Calculated properties

| formula | symmetry | theory | remark | electron effective mass [electron masses] |
|---|---|---|---|---|
| tetragonal PbSe2Sr | P4/mmm, No. 123 | r2SCAN meta-GGA | - | 0.17 |
| monoclinic F4InKTl2 | Pm, No. 6 | mBJ | - | 1.08 |
| trigonal Cd2MgTe6Zn3 | P3m1, No. 156 | HSE06 hybrid DFT | - | 0.12 |
| monoclinic Na2S3SeSiSr | Cm, No. 8 | r2SCAN meta-GGA | - | 0.53 |
| tetragonal Pb4SSe2Te | P-4m2, No. 115 | HISS+SOC | doubtful | 0.56 |
| orthorhombic Lu2MgO4 | Cmce, No. 64 | r2SCAN meta-GGA | - | 0.38 |
| monoclinic GdOSi | C2/m, No. 12 | HSE06 hybrid DFT | doubtful | 0.28 |
| monoclinic Al3InP2Sb2 | Cm, No. 8 | HSEsol+SOC | doubtful | 0.30 |
| monoclinic Ba2Ga2O5 | C2/m, No. 12 | AM05 | - | 0.35 |
| tetragonal In2Se4Sr | I422, No. 97 | r2SCAN meta-GGA | - | 0.23 |
| orthorhombic Ag2AlF5 | Immm, No. 71 | DFT (PBEsol) | - | 0.54 |
| rhombohedral Li2MgN2Zn | R3m, No. 160 | DFT (PBEsol) | - | 0.19 |
| monoclinic AuCs2H6Sc | Cm, No. 8 | HSE06 hybrid DFT | doubtful | 1.26 |
| trigonal AlF9Sc2 | P-3m1, No. 164 | EV93 | doubtful | 3.80 |
| orthorhombic AgLuSe3Sr | Cmcm, No. 63 | r2SCAN meta-GGA | - | 0.61 |
| monoclinic Fr2Hg2Li2Se3Te | C2, No. 5 | r2SCAN+D3(BJ) | - | 0.15 |